We ran GGA-PBEsol on monoclinic Cu2GeO3 [Cc] (remark: doubtful: the gap is so narrow that the bands may be crossed or inverted) and found that its calculated energy gap is 0.1 eV. When Ir2SeSF2 [Pm] is calculated with DD-r2SCANH+SOC, the calculated energy gap is 2.2 eV. When trigonal BaLaZn2Si2 [P-3m1] (-1% biaxial strain parallel to (0001)) is calculated with DFT-LDA, the calculated energy gap is 0.0 eV. We ran GW (G0W0@PBE) on Li2HgSe2 [I4/mmm] and found that its calculated energy gap is 1.7 eV.